{"formula": "non-crystalline Si–C (84 at.% Si and 16 at.% C, density 2.224 g/cm³)", "xc": "r2SCAN with HSE06's shift", "remark": "a learned potential made the glass; this method failed a lab check: refractive index", "refractive index at a wavelength of 633 nm": 3.887}
{"formula": "amorphous H42C23Si20N15 at 2.361 g/cm³", "xc": "r2SCAN", "remark": "a learned potential made the glass", "zero-frequency dielectric constant": 6.11}
{"formula": "a-Ni–W–B (50 at.% Ni, 30 at.% W and 20 at.% B)", "xc": "r2SCAN", "remark": "a learned potential made the glass", "dens. [g/cm^3]": 12.82, "mean number of nearest neighbours": 12.0, "average bond length [angstrom]": 2.506, "E_form [eV per atom]": 0.0172}
{"formula": "amorphous La78Hf14Zr8 oxide", "xc": "r2SCAN+rVV10", "remark": "a learned potential made the glass", "dens. [g/cm^3]": 6.585, "Young's modulus E [GPa]": 84.6, "average cation coordination number": 6.47, "average bond length [angstrom]": 2.391, "E_form [eV per atom]": -3.71}
{"formula": "non-crystalline Si0.425Al0.405La0.17O1.71", "xc": "a learned potential", "dens. [g/cm^3]": 3.263, "atom density [atoms/nm³]": 72.14, "average cation coordination number": 4.639}
{"formula": "non-crystalline As0.28Sb0.08Te0.4Se0.24", "xc": "r2SCAN+rVV10", "remark": "a learned potential made the glass", "dens. [g/cm^3]": 5.229, "Young's modulus E [GPa]": 18.8, "mean number of nearest neighbours": 2.45, "average bond length [angstrom]": 2.631, "E_form [eV per atom]": 0.0290}
{"formula": "non-crystalline Si0.63Ca0.14Zn0.12Zr0.11O1.74", "xc": "r2SCAN with HSE06's shift", "remark": "a learned potential made the glass", "calculated optical gap E_opt from Tauc extrapolation [eV]": 5.81, "refractive index at a wavelength of 633 nm": 1.628}
{"formula": "non-crystalline Ge0.19Sb0.14S0.67", "xc": "a learned potential", "dens. [g/cm^3]": 2.991, "atom density [atoms/nm³]": 34.43}
{"formula": "non-crystalline Ta0.52Bi0.3Te0.18O2.11", "xc": "r2SCAN+rVV10", "remark": "a learned potential made the glass", "dens. [g/cm^3]": 7.515, "Young's modulus E [GPa]": 63.7, "average cation coordination number": 5.45, "average bond length [angstrom]": 2.087, "E_form [eV per atom]": -2.29}
{"formula": "amorphous Si90K10 oxide", "xc": "r2SCAN+rVV10", "remark": "a learned potential made the glass", "dens. [g/cm^3]": 2.285, "Young's modulus E [GPa]": 66.0, "average cation coordination number": 4.36, "average bond length [angstrom]": 1.846, "E_form [eV per atom]": -2.95}
{"formula": "a-W0.61Si0.1B0.29", "xc": "r2SCAN", "remark": "a learned potential made the glass", "dens. [g/cm^3]": 15.11, "mean number of nearest neighbours": 11.3, "average bond length [angstrom]": 2.635, "E_form [eV per atom]": 0.0786}
{"formula": "non-crystalline Ti0.82Bi0.13Nb0.05O1.96", "xc": "r2SCAN with HSE06's shift", "remark": "a learned potential made the glass", "calculated optical gap E_opt from Tauc extrapolation [eV]": 3.88, "refractive index at a wavelength of 633 nm": 2.459}
{"formula": "a-Co0.8Al0.08B0.12", "xc": "r2SCAN", "remark": "a learned potential made the glass", "dens. [g/cm^3]": 8.043, "mean number of nearest neighbours": 12.3, "average bond length [angstrom]": 2.454, "E_form [eV per atom]": 0.0146}
{"formula": "non-crystalline H-C-Si-N (28 at.% C, 20 at.% Si and 15 at.% N, balance H, density 2.577 g/cm³)", "xc": "r2SCAN with HSE06's shift", "remark": "a learned potential made the glass; this method failed a lab check: refractive index", "refractive index at a wavelength of 633 nm": 2.212}
{"formula": "non-crystalline B–C (20 at.% B and 80 at.% C, density 3.182 g/cm³)", "xc": "r2SCAN with HSE06's shift", "remark": "a learned potential made the glass; this method failed a lab check: refractive index", "refractive index at a wavelength of 633 nm": 3.110}